Simulation summary

Crystal & Space group & Theory & Result & experiment \\
\hline
trigonal MgRb3Ge2Br9 & P-3m1 & r2SCAN+rVV10 & m*_DOS (electrons) 0.29 m₀; effective density of states in the conduction band at room temperature 4e+18 cm⁻³; ΔE to next CB 0.80 eV; hole effective mass 0.84 m₀; mdh* 2.6 m₀; effective density of states for holes at room temperature 1.1e+20 cm⁻³ & - \\
monoclinic rubidium cerium actinium sulfide (Rb3CeAc2S6) & C2/m & r2SCAN+rVV10 & m*_DOS (electrons) 7.6 m₀; effective density of states in the conduction band at room temperature 5.3e+20 cm⁻³; E(next same-spin CB) − E(lowest CB) 0.00 eV; energy distance to the bottom of the conduction band of opposite spin 0.05 eV; mdh* 19 m₀; effective density of states for holes at room temperature 2e+21 cm⁻³ & - \\
Ba2Cu(BO3)2 & C2/m & DFT-r2SCAN & m*_DOS (electrons) 15 m₀; effective density of states in the conduction band at room temperature 1.5e+21 cm⁻³; E(next same-spin CB) − E(lowest CB) 2.55 eV; hole effective mass 8.0 m₀; mdh* 17 m₀; effective density of states for holes at room temperature 1.8e+21 cm⁻³ & - \\
monoclinic lithium strontium tin nitride (Li4Sr3Sn2N6) & C2/m & DFT-r2SCAN & m*_DOS (electrons) 0.27 m₀; effective density of states in the conduction band at room temperature 3.6e+18 cm⁻³; ΔE to next CB 1.84 eV; hole effective mass 1.4 m₀; mdh* 4.4 m₀; effective density of states for holes at room temperature 2.3e+20 cm⁻³ & - \\
monoclinic C13H15NOS2 & P2_1 & r2SCAN+rVV10 & m*_DOS (electrons) 18 m₀; effective density of states in the conduction band at room temperature 2e+21 cm⁻³; ΔE to next CB 0.00 eV; mdh* 17 m₀; effective density of states for holes at room temperature 1.8e+21 cm⁻³; VB1–VB2 splitting 0.00 eV & - \\
α-B6O & - & DFT-r2SCAN & m*_DOS (electrons) 0.33 m₀; effective density of states in the conduction band at room temperature 4.8e+18 cm⁻³; ΔE to next CB 2.41 eV; hole effective mass 0.54 m₀; mdh* 0.87 m₀; effective density of states for holes at room temperature 2e+19 cm⁻³ & - \\
hexagonal indium telluride (In2Te3) & P6_1 & r2SCAN+rVV10 & m*_DOS (electrons) 1.7 m₀; effective density of states in the conduction band at room temperature 5.7e+19 cm⁻³; ΔE to next CB 0.00 eV; hole effective mass 1.2 m₀; mdh* 1.0 m₀; effective density of states for holes at room temperature 2.5e+19 cm⁻³ & In2Te3 (α, F-43m): hole mass 1.23 m_e (334 K, Hall effect) \\
trigonal cesium yttrium magnesium iodide (CsYMgI6) & P312 & r2SCAN+rVV10 & m*_DOS (electrons) 3.2 m₀; effective density of states in the conduction band at room temperature 1.4e+20 cm⁻³; ΔE to next CB 0.22 eV; hole effective mass 2.4 m₀; mdh* 5.4 m₀; effective density of states for holes at room temperature 3.1e+20 cm⁻³ & - \\
monoclinic rubidium neodymium neptunium sulfide (Rb2Nd2NpS6) & C2/m & r2SCAN+rVV10 & m*_DOS (electrons) 6.2 m₀; effective density of states in the conduction band at room temperature 3.8e+20 cm⁻³; E(next same-spin CB) − E(lowest CB) 0.01 eV; hole effective mass 9.7 m₀; mdh* 11 m₀; effective density of states for holes at room temperature 9e+20 cm⁻³ & - \\
monoclinic sodium zinc indium fluoride (NaZnInF4) & P2_1/m & DFT-r2SCAN & m*_DOS (electrons) 1.0 m₀; effective density of states in the conduction band at room temperature 2.6e+19 cm⁻³; ΔE to next CB 1.31 eV; hole effective mass 3.4 m₀; mdh* 3.7 m₀; effective density of states for holes at room temperature 1.8e+20 cm⁻³ & - \\
monoclinic V2MnAg2SrO8 & C2/c & r2SCAN+U & m*_DOS (electrons) 0.75 m₀; effective density of states in the conduction band at room temperature 1.6e+19 cm⁻³; E(next same-spin CB) − E(lowest CB) 0.17 eV; energy distance to the bottom of the conduction band of opposite spin 0.05 eV; hole effective mass 4.3 m₀; mdh* 3.6 m₀ & - \\
orthorhombic VPO4 & Pnma & r2SCAN+U & m*_DOS (electrons) 8.2 m₀; effective density of states in the conduction band at room temperature 5.9e+20 cm⁻³; E(next same-spin CB) − E(lowest CB) 0.00 eV; hole effective mass 5.2 m₀; mdh* 7.4 m₀; effective density of states for holes at room temperature 5.1e+20 cm⁻³ & - \\
rhombohedral rubidium silver magnesium chloride (Rb2Ag2MgCl6) & R-3m & r2SCAN+rVV10 & m*_DOS (electrons) 0.40 m₀; effective density of states in the conduction band at room temperature 6.3e+18 cm⁻³; ΔE to next CB 1.22 eV; hole effective mass 2.7 m₀; mdh* 9.7 m₀; effective density of states for holes at room temperature 7.5e+20 cm⁻³ & - \\
K2Be3SiAs4 & C222 & DFT-r2SCAN & m*_DOS (electrons) 1.0 m₀; effective density of states in the conduction band at room temperature 2.7e+19 cm⁻³; ΔE to next CB 0.12 eV; hole effective mass 0.40 m₀; mdh* 3.1 m₀; effective density of states for holes at room temperature 1.4e+20 cm⁻³ & - \\
tetragonal magnesium cadmium sulfide (MgCdS2) & P-4m2 & DFT-r2SCAN & m*_DOS (electrons) 0.24 m₀; effective density of states in the conduction band at room temperature 2.9e+18 cm⁻³; ΔE to next CB 1.51 eV; hole effective mass 1.2 m₀; mdh* 2.3 m₀; effective density of states for holes at room temperature 8.7e+19 cm⁻³ & - \\
Na2HgCl4 & Cmmm & r2SCAN+rVV10 & m*_DOS (electrons) 0.53 m₀; effective density of states in the conduction band at room temperature 9.6e+18 cm⁻³; ΔE to next CB 3.59 eV; hole effective mass 3.0 m₀; mdh* 6.7 m₀; effective density of states for holes at room temperature 4.4e+20 cm⁻³ & - \\